Relaxed structures from a DFT study of interstitial Na at the threading screw (c-type) dislocation in AlN (P63mc)

They can include metastable forms and reference structures, such as a clean host or a free molecule. Learned potentials proposed many of the starting structures, and made any amorphous part.

The defect in the dipole's cell (Al336N336Na, charge +3), relaxed in r2SCAN:
673
Lattice="17.0646 -18.8737 2.4891 20.2065 18.8737 -2.4891 0 0 9.9566" pbc="T T T"
N 26.646 11.666 -1.418
N 15.902 14.299 -1.354
N 17.391 11.663 -1.327
N 20.465 11.692 -1.203
N 23.558 11.684 -1.234
N 18.928 14.406 -1.1
N 22.018 14.401 -1.052
Al 14.221 9.898 -1.012
Al 26.675 9.867 -0.871
Al 15.794 7.227 -0.818
Al 17.361 9.865 -0.757
Al 15.825 12.497 -0.809
N 20.473 17.111 -0.803
Al 25.119 7.173 -0.734
Al 23.569 9.878 -0.686
Al 25.129 12.572 -0.676
Al 18.9 7.184 -0.638
Al 22.007 7.186 -0.61
Al 20.462 9.881 -0.649
Al 18.92 12.576 -0.618
Al 22.024 12.579 -0.573
Al 17.336 4.507 -0.548
Al 20.441 4.497 -0.45
Al 23.554 4.493 -0.495
Al 17.399 15.277 -0.505
Al 20.487 15.279 -0.389
Al 18.881 1.812 -0.217
Al 21.977 1.807 -0.196
N 31.273 1.82 -0.107
N 4.932 4.524 -0.116
Al 1.842 0.896 0.081
Al 4.924 0.89 0.081
Al 36.028 0.915 0.134
N 7.991 4.636 0.091
Al 14.101 -0.922 0.201
Al 23.513 -0.873 0.16
Al 7.956 0.933 0.242
N 9.343 2.092 0.172
N 32.838 4.493 0.194
Al 32.877 1.017 0.267
Al 26.613 -0.885 0.365
N 9.602 7.235 0.404
Al 15.752 -3.58 0.496
Al 6.471 3.607 0.473
N 11.061 -4.512 0.597
Al 25.018 -3.583 0.567
N 11.162 4.529 0.586
N 11.152 9.925 0.556
Al 11.067 1.503 0.673
N 29.712 4.447 0.686
N 29.77 -4.346 0.755
Al 12.655 -3.533 0.823
Al 7.984 6.364 0.806
N 12.708 7.229 0.765
Al 26.585 -6.31 0.918
Al 31.331 3.51 0.875
Al 9.456 3.786 0.878
N 28.191 7.159 0.885
N 14.254 9.921 0.888
Al 27.989 -3.697 0.969
N 12.872 1.976 1.036
N 26.637 9.859 1.029
N 7.98 -4.494 1.051
N 14.277 4.568 1.101
N 15.813 7.223 1.083
N 17.365 9.897 1.14
N 15.815 12.594 1.08
Al 11.126 -6.294 1.175
N 31.537 -2.013 1.184
N 9.568 -1.734 1.218
N 26.636 4.436 1.156
Al 11.116 6.319 1.17
N 25.092 7.163 1.163
N 23.548 9.885 1.215
N 25.096 12.589 1.227
Al 9.57 -9.005 1.317
Al 29.72 -6.272 1.303
N 4.909 -4.482 1.343
Al 29.737 -2.029 1.284
Al 29.783 6.256 1.277
N 18.901 7.182 1.261
N 21.997 7.178 1.292
Al 12.665 9.009 1.328
N 20.454 9.895 1.253
N 18.911 12.612 1.281
N 22.004 12.6 1.328
N 28.232 1.623 1.36
N 17.339 4.48 1.352
N 23.541 4.465 1.408
N 17.36 15.315 1.385
Al 8.02 -6.307 1.549
Al 9.567 -3.618 1.504
N 6.441 -1.776 1.522
N 20.437 4.472 1.451
Al 28.224 8.963 1.467
Al 14.218 11.689 1.491
N 20.46 15.306 1.509
N 34.447 -1.737 1.61
N 15.758 1.754 1.586
N 25.046 1.762 1.64
Al 28.225 3.571 1.606
Al 12.699 3.691 1.56
Al 14.231 6.352 1.581
Al 15.786 9.007 1.629
Al 31.444 -3.815 1.724
N 3.367 -1.77 1.663
N 18.867 1.772 1.684
N 21.97 1.768 1.707
Al 26.668 6.273 1.65
Al 25.112 8.969 1.724
Al 26.658 11.641 1.665
Al 17.33 6.298 1.821
Al 18.902 8.98 1.806
Al 22.007 8.983 1.842
Al 17.363 11.671 1.754
Al 23.566 11.675 1.844
Al 15.818 14.347 1.779
Al 6.48 -3.611 1.911
Al 15.762 3.61 1.921
Al 20.443 6.289 1.924
Al 23.552 6.289 1.878
Al 20.462 11.681 1.876
N 17.29 -0.927 1.998
N 20.417 -0.919 1.999
N 1.821 0.93 1.981
N 4.919 0.935 1.987
N 35.978 0.939 2.028
Al 25.096 3.607 2.004
Al 18.912 14.38 1.984
Al 22.021 14.375 2.028
Al 3.379 -3.601 2.072
N 14.081 -0.974 2.12
N 23.537 -0.923 2.058
N 7.959 0.945 2.107
Al 18.871 3.603 2.088
Al 21.982 3.602 2.113
N 26.661 -0.976 2.234
Al 7.898 -0.884 2.214
Al 10.678 -0.714 2.2
Al 14.122 0.95 2.192
N 32.782 1.003 2.169
N 18.89 -14.36 2.321
N 18.861 -3.606 2.268
N 21.978 -3.604 2.298
Al 4.917 -0.906 2.33
Al 32.91 -0.873 2.275
Al 17.297 0.913 2.345
Al 26.499 0.888 2.331
Al 20.475 17.07 2.275
N 15.769 -14.359 2.408
N 20.425 -6.286 2.447
N 15.74 -3.617 2.391
Al 1.835 -0.901 2.371
Al 36.016 -0.891 2.384
Al 29.278 0.558 2.386
Al 20.405 0.914 2.39
Al 23.492 0.92 2.41
N 10.984 1.004 2.437
N 6.486 3.633 2.379
N 17.325 -11.678 2.505
N 20.438 -11.665 2.479
N 18.876 -8.981 2.518
N 17.311 -6.296 2.493
N 25.091 -3.612 2.463
N 23.533 -11.623 2.603
N 15.763 -9.002 2.627
N 21.984 -8.962 2.557
N 23.541 -6.285 2.555
N 14.202 -11.682 2.682
N 25.104 -8.962 2.744
N 14.199 -6.345 2.687
N 12.628 -3.685 2.728
Al 15.725 -1.767 2.73
Al 18.848 -1.778 2.676
Al 21.953 -1.778 2.705
Al 3.383 1.794 2.666
N 9.56 3.712 2.736
N 8.032 6.347 2.706
Al 20.445 -15.281 2.846
N 26.648 -6.275 2.816
Al 25.043 -1.784 2.835
N 29.714 -1.139 2.847
Al 6.454 1.795 2.767
Al 34.451 1.81 2.782
N 31.3 3.661 2.785
Al 17.35 -15.271 2.863
N 12.635 -9.005 2.879
Al 20.407 -4.473 2.926
N 28.168 -3.597 2.868
Al 14.25 -15.258 3.028
Al 18.89 -12.581 3.025
N 11.069 -11.703 2.987
Al 17.311 -4.476 2.971
Al 23.5 -4.477 3.03
Al 9.499 1.862 3.035
Al 4.926 4.5 2.96
Al 15.789 -12.577 3.124
Al 21.982 -12.572 3.075
Al 17.335 -9.888 3.14
Al 20.428 -9.876 3.107
Al 18.871 -7.178 3.073
Al 21.962 -7.169 3.109
N 11.077 -6.314 3.076
N 11.157 6.3 3.07
Al 23.515 -9.853 3.228
N 9.529 -9.008 3.215
Al 15.782 -7.204 3.191
N 29.766 -6.25 3.191
Al 14.231 -4.542 3.175
Al 7.986 4.538 3.223
Al 32.91 4.544 3.231
N 29.738 6.276 3.179
N 12.7 8.998 3.229
Al 14.229 -9.889 3.318
Al 25.057 -7.177 3.298
Al 26.566 -4.494 3.332
Al 12.717 -1.964 3.32
Al 28.071 -1.813 3.349
Al 12.676 -12.582 3.365
N 7.956 -6.339 3.449
N 9.422 -3.727 3.374
Al 31.397 1.959 3.377
N 28.192 8.968 3.368
N 14.241 11.698 3.39
Al 26.627 -9.86 3.484
Al 12.673 -7.209 3.472
N 12.665 3.534 3.457
N 28.083 3.676 3.473
N 14.244 6.288 3.476
Al 9.565 7.21 3.476
N 15.801 8.994 3.528
Al 11.12 -9.908 3.617
Al 28.167 -7.175 3.611
N 31.335 -3.607 3.558
N 26.615 6.303 3.552
N 25.084 8.978 3.625
Al 11.114 9.903 3.638
N 17.37 11.681 3.646
N 26.635 11.657 3.566
Al 11.095 -4.522 3.662
Al 11.074 4.51 3.685
Al 29.752 4.504 3.745
N 17.344 6.278 3.719
N 18.909 8.977 3.704
N 21.998 8.982 3.743
N 23.55 11.693 3.745
N 15.819 14.373 3.659
Al 9.565 -7.22 3.833
Al 29.695 -4.508 3.82
N 6.432 -3.577 3.821
N 10.962 -1.367 3.8
N 15.78 3.571 3.811
N 20.445 6.273 3.823
N 23.537 6.27 3.78
N 20.455 11.697 3.778
N 29.643 1.331 3.903
N 25.076 3.57 3.91
Al 12.657 7.2 3.855
N 18.898 14.413 3.892
N 22.01 14.405 3.93
N 3.347 -3.572 3.972
N 18.88 3.577 3.985
N 21.981 3.572 4.012
Al 28.219 7.191 3.955
Al 14.217 9.883 3.969
N 7.911 -0.862 4.063
N 14.111 0.871 4.105
Al 26.665 9.867 4.112
Al 15.792 12.539 4.127
Al 7.971 -4.6 4.168
Al 9.29 -2.058 4.197
Al 31.233 -1.823 4.216
N 4.893 -0.871 4.229
N 32.828 -0.862 4.157
N 17.297 0.881 4.238
N 26.546 0.861 4.184
Al 14.189 4.492 4.154
Al 15.771 7.192 4.16
Al 25.096 7.206 4.246
Al 17.346 9.87 4.212
N 20.469 17.109 4.173
N 1.808 -0.873 4.269
N 35.969 -0.873 4.276
N 20.415 0.884 4.288
N 23.51 0.881 4.305
Al 12.431 1.764 4.255
Al 27.949 2.035 4.321
Al 26.618 4.576 4.26
Al 18.885 7.183 4.336
Al 20.452 9.884 4.329
Al 23.559 9.89 4.294
Al 25.125 12.577 4.303
Al 4.913 -4.507 4.422
Al 17.305 4.496 4.428
Al 21.994 7.191 4.37
Al 18.903 12.58 4.357
Al 22.016 12.584 4.406
Al 20.425 4.497 4.527
Al 23.533 4.503 4.487
Al 17.342 15.283 4.456
N 15.792 -1.822 4.626
N 18.878 -1.806 4.574
N 21.984 -1.806 4.602
N 3.404 1.82 4.566
Al 15.691 1.806 4.604
Al 20.472 15.281 4.585
N 20.443 -15.251 4.746
Al 3.368 -1.806 4.748
Al 6.446 -1.807 4.66
N 25.11 -1.804 4.723
Al 34.398 -1.799 4.679
N 6.537 1.821 4.668
N 34.493 1.843 4.664
N 17.331 -15.248 4.762
N 20.431 -4.491 4.826
Al 18.844 1.811 4.754
Al 21.955 1.816 4.793
Al 25.045 1.828 4.754
N 14.217 -15.238 4.92
N 18.888 -12.566 4.925
N 17.321 -4.504 4.869
N 23.554 -4.483 4.929
N 9.718 1.871 4.893
N 4.957 4.515 4.863
N 15.772 -12.564 5.023
N 21.998 -12.554 4.976
N 17.332 -9.888 5.039
N 20.441 -9.87 5.008
N 18.881 -7.187 4.973
N 21.994 -7.171 5.009
N 23.551 -9.85 5.127
N 15.783 -7.227 5.089
N 14.258 -4.619 5.07
Al 17.328 -0.879 5.071
Al 20.414 -0.878 5.078
Al 23.503 -0.872 5.133
Al 1.856 0.895 5.059
Al 4.96 0.888 5.071
Al 36.045 0.904 5.091
N 8.07 4.536 5.113
N 32.938 4.631 5.126
Al 17.356 -17.07 5.171
N 14.21 -9.879 5.215
N 25.114 -7.166 5.195
N 26.678 -4.461 5.222
N 12.904 -2.08 5.154
N 28.282 -1.727 5.232
Al 14.291 -0.924 5.227
Al 8.149 0.928 5.172
N 31.623 2.101 5.215
N 12.656 -12.541 5.254
Al 18.869 -3.573 5.348
Al 26.562 -0.823 5.327
Al 33.024 0.953 5.285
Al 18.899 -14.379 5.4
N 26.668 -9.86 5.382
N 12.643 -7.215 5.374
Al 21.964 -3.571 5.378
N 9.616 7.227 5.374
Al 15.802 -14.372 5.492
N 11.088 -9.904 5.518
N 28.222 -7.169 5.509
Al 20.422 -6.27 5.527
Al 15.776 -3.594 5.457
Al 6.495 3.592 5.468
N 11.156 9.932 5.54
Al 17.346 -11.683 5.585
Al 20.437 -11.675 5.558
Al 18.884 -8.977 5.596
Al 21.975 -8.964 5.639
Al 17.33 -6.282 5.567
Al 23.52 -6.268 5.636
N 11.082 -4.514 5.561
Al 25.055 -3.557 5.563
N 11.182 4.521 5.578
N 29.744 4.471 5.645
Al 23.521 -11.653 5.692
Al 15.796 -8.999 5.706
N 9.534 -7.215 5.734
N 29.751 -4.486 5.704
Al 11.177 -1.5 5.652
Al 29.922 1.594 5.705
Al 14.243 -11.668 5.754
Al 25.079 -8.967 5.824
Al 14.26 -6.351 5.781
Al 9.588 3.539 5.801
Al 8.026 6.311 5.777
N 12.702 7.215 5.752
Al 26.624 -6.269 5.893
Al 12.789 -3.778 5.857
Al 31.483 3.814 5.91
N 28.19 7.181 5.858
N 14.247 9.903 5.868
Al 12.676 -9 5.957
Al 28.158 -3.545 5.968
N 9.371 -1.967 6.01
N 14.263 4.497 6.036
N 26.646 9.885 6.012
N 15.837 12.495 6.021
Al 11.127 -11.687 6.073
Al 11.125 -6.31 6.14
N 7.965 -4.56 6.072
N 28.132 1.918 6.131
N 15.805 7.199 6.056
N 25.088 7.189 6.148
N 17.371 9.866 6.11
N 31.219 -1.819 6.169
N 12.674 1.742 6.201
N 26.628 4.514 6.169
Al 11.113 6.297 6.16
N 18.904 7.174 6.237
N 20.454 9.895 6.231
N 23.549 9.896 6.195
N 25.106 12.601 6.203
Al 9.573 -9.002 6.292
Al 29.716 -6.283 6.294
N 4.904 -4.475 6.322
Al 29.633 -0.948 6.337
N 17.339 4.482 6.33
Al 29.78 6.286 6.251
N 21.998 7.179 6.271
Al 12.662 8.997 6.307
N 18.903 12.611 6.262
N 22.007 12.605 6.306
N 20.445 4.47 6.428
N 23.548 4.461 6.386
Al 28.23 8.981 6.447
N 17.314 15.341 6.39
Al 9.544 -3.685 6.533
Al 31.283 -3.644 6.546
N 15.807 1.782 6.508
Al 12.676 3.621 6.488
Al 14.223 6.304 6.534
Al 14.211 11.67 6.455
N 20.461 15.312 6.485
Al 8.012 -6.347 6.552
N 3.377 -1.766 6.648
N 34.39 -1.755 6.58
N 6.487 -1.746 6.556
N 25.152 1.736 6.646
Al 28.196 3.656 6.637
Al 15.782 8.988 6.6
Al 26.681 11.677 6.643
N 18.887 1.775 6.655
N 22 1.769 6.691
Al 26.663 6.319 6.654
Al 25.115 8.991 6.707
Al 17.381 11.621 6.731
Al 15.878 14.17 6.701
Al 17.332 6.296 6.798
Al 18.909 8.968 6.784
Al 22.011 8.986 6.82
Al 23.574 11.685 6.822
Al 6.484 -3.605 6.891
Al 15.769 3.614 6.898
Al 20.448 6.286 6.902
Al 23.557 6.289 6.856
Al 20.467 11.682 6.853
N 17.329 -0.925 6.977
N 20.425 -0.919 6.978
N 23.514 -0.928 7.026
N 1.847 0.931 6.958
N 4.963 0.937 6.965
N 36.025 0.943 6.988
Al 25.11 3.596 6.982
Al 18.922 14.378 6.964
Al 22.032 14.379 7.004
N 17.364 -17.048 7.065
Al 3.377 -3.597 7.055
N 14.286 -0.936 7.092
N 33.006 0.924 7.141
N 8.169 0.985 7.092
Al 18.879 3.604 7.062
Al 21.992 3.6 7.095
N 18.872 -3.606 7.248
Al 8.124 -0.942 7.163
N 26.55 -0.943 7.184
Al 32.849 -0.897 7.23
Al 11.575 0.713 7.185
Al 14.353 0.89 7.201
N 18.903 -14.363 7.3
N 21.979 -3.604 7.277
Al 1.841 -0.9 7.346
Al 4.951 -0.903 7.312
Al 36.001 -0.889 7.319
N 30.205 0.57 7.26
Al 17.337 0.915 7.319
Al 26.798 0.937 7.324
Al 20.521 17.077 7.252
N 15.794 -14.353 7.39
N 20.432 -6.29 7.426
N 15.762 -3.619 7.363
N 11.258 -1.002 7.42
Al 20.429 0.915 7.366
Al 23.554 0.914 7.375
N 6.508 3.631 7.364
N 17.338 -11.674 7.484
N 20.45 -11.67 7.459
N 18.884 -8.982 7.496
N 21.995 -8.972 7.537
N 17.321 -6.298 7.468
N 23.546 -6.285 7.534
N 25.081 -3.595 7.454
N 23.559 -11.652 7.588
N 15.776 -8.989 7.606
Al 3.408 1.794 7.64
N 14.233 -11.639 7.654
N 25.113 -8.961 7.722
N 14.216 -6.33 7.681
N 12.685 -3.701 7.716
Al 18.867 -1.778 7.659
Al 21.952 -1.776 7.686
Al 6.527 1.778 7.701
N 9.618 3.696 7.706
N 8.046 6.359 7.668
Al 17.363 -15.276 7.844
Al 20.46 -15.282 7.824
N 26.666 -6.256 7.786
Al 15.794 -1.783 7.753
Al 25.014 -1.76 7.818
Al 34.522 1.796 7.778
N 31.336 3.65 7.761
N 12.641 -8.992 7.859
Al 17.323 -4.482 7.946
Al 20.412 -4.477 7.905
N 28.223 -3.484 7.856
Al 4.937 4.492 7.942
Al 14.268 -15.249 7.991
Al 18.899 -12.583 8.004
N 11.087 -11.683 7.979
N 11.082 -6.287 8.042
Al 23.5 -4.478 8.006
Al 12.745 -1.856 8.02
N 28.922 0.14 7.993
Al 31.508 1.819 7.987
Al 15.8 -12.569 8.099
Al 21.995 -12.58 8.057
Al 17.342 -9.885 8.119
Al 20.434 -9.88 8.086
Al 18.877 -7.18 8.052
Al 21.969 -7.175 8.087
N 11.163 6.325 8.061
Al 23.529 -9.868 8.203
N 9.535 -8.986 8.194
Al 15.794 -7.196 8.178
N 29.765 -6.219 8.207
Al 14.259 -4.526 8.203
Al 26.593 -4.455 8.248
Al 27.984 -1.66 8.249
Al 8.015 4.553 8.152
N 29.732 6.219 8.153
N 12.705 9.018 8.206
Al 14.243 -9.864 8.299
Al 25.07 -7.169 8.265
Al 9.531 1.971 8.294
Al 32.925 4.511 8.262
N 28.196 8.947 8.347
Al 12.726 -12.511 8.355
Al 12.676 -7.196 8.446
N 7.996 -6.28 8.447
N 9.576 -3.526 8.431
N 12.82 3.737 8.358
N 14.284 6.346 8.435
N 14.252 11.723 8.358
Al 26.632 -9.867 8.46
N 31.405 -3.674 8.457
N 28.202 3.409 8.546
Al 9.568 7.218 8.459
N 15.812 9.016 8.502
Al 11.123 -9.888 8.6
Al 28.17 -7.16 8.591
Al 11.147 4.528 8.644
N 26.651 6.23 8.55
N 25.1 8.96 8.605
Al 11.115 9.909 8.615
Al 11.167 -4.504 8.66
N 17.356 6.288 8.701
N 18.919 8.973 8.685
N 22.007 8.977 8.72
Al 9.582 -7.198 8.825
Al 29.72 -4.429 8.765
N 6.464 -3.562 8.782
N 11.285 1.375 8.779
N 15.811 3.585 8.808
Al 29.801 4.436 8.755
N 20.456 6.271 8.802
N 23.548 6.261 8.754
Al 12.675 7.22 8.822
N 25.085 3.542 8.875
Al 28.231 7.162 8.946
N 3.364 -3.57 8.953
N 14.336 0.872 9.048
N 18.9 3.577 8.962
N 21.995 3.569 8.994
Al 8.054 -4.49 9.126
N 8.134 -0.859 9.077
N 32.952 -0.855 9.129
Al 9.81 -1.759 9.228
N 1.846 -0.871 9.245
N 4.954 -0.87 9.205
N 36.053 -0.837 9.223
N 17.355 0.881 9.218
Al 12.957 2.065 9.18
Al 26.675 4.452 9.232
Al 14.273 4.603 9.153
N 26.597 0.814 9.265
N 20.436 0.88 9.264
N 23.528 0.864 9.272
Al 4.943 -4.495 9.397
Al 28.226 1.652 9.4
Al 32.073 -2.353 9.472
Na 30.496 -0.233 9.488
N 3.378 1.824 9.539
Al 6.558 -1.8 9.574
N 18.858 -1.805 9.56
N 21.985 -1.807 9.588
N 6.458 1.837 9.597
Al 15.802 1.812 9.647
N 17.342 -15.25 9.743
N 20.455 -15.251 9.723
Al 3.412 -1.803 9.718
N 15.716 -1.808 9.655
N 25.12 -1.821 9.727
Al 34.557 -1.736 9.677
Al 25.076 1.799 9.692
N 34.445 1.831 9.685
N 17.296 -4.497 9.848
N 20.416 -4.491 9.805
N 14.226 -15.252 9.894
N 18.889 -12.564 9.903
N 23.524 -4.497 9.905
N 12.531 -1.859 9.878
N 15.772 -12.563 9.999
N 22.002 -12.56 9.956
N 17.323 -9.88 10.019
N 20.436 -9.871 9.986
N 18.868 -7.184 9.953
N 21.982 -7.177 9.986
Al 17.379 -17.075 10.148
N 23.545 -9.856 10.101
N 15.757 -7.199 10.075
N 14.178 -4.52 10.093
N 26.597 -4.537 10.143
N 28.286 -1.859 10.122
Al 17.294 -0.877 10.06
Al 20.408 -0.879 10.057
N 14.204 -9.88 10.198
N 25.093 -7.186 10.165
N 12.663 -12.568 10.254
N 12.628 -7.209 10.345
Al 18.853 -3.574 10.326
Al 18.906 -14.379 10.377
N 26.669 -9.852 10.361
Al 21.948 -3.574 10.356
Al 15.805 -14.373 10.462
Al 20.438 -11.677 10.536
N 11.084 -9.914 10.498
N 28.218 -7.145 10.494
Al 20.413 -6.271 10.505
Al 17.343 -11.68 10.562
Al 18.878 -8.976 10.575
Al 21.97 -8.968 10.614
Al 17.318 -6.275 10.55
Al 23.506 -6.278 10.612
Al 14.244 -11.673 10.743
Al 23.526 -11.657 10.661
Al 15.783 -8.984 10.687
N 9.537 -7.212 10.722
Al 25.068 -8.977 10.8
Al 14.217 -6.299 10.753
Al 12.67 -8.996 10.936
Al 11.119 -11.706 11.047
N 17.345 -17.044 12.049
